Computed values

Meep, on r2SCAN with the gap of HSE06 predicts that double perovskite LiSr2ReO6 in I4/m (gap: HSE06, wavelength: 267, period: 108, width: 32, height: 161) has a wire-grid polarizer extinction ratio at 267 nm of 32.1 dB and a transmission of the wire grid at 267 nm of 46 %.